Formula; Case; Functional; E(ε) − E(0) [meV atom⁻¹]; Uniaxial tensile stress (negative in compression) [GPa]
B1 MgO; uniaxial [111] strain of +1%; rigid-ion Morse (force field); 0.778; 2.630